DFT (PBEsol) run on In₂ScLa₅N₂ (I4/mmm) (remark: doubtful: the cell and its end members may not have kept one structure) finished: energy of mixing from Sc3InN and La3InN in the Pm-3m structure = 37.01 meV/atom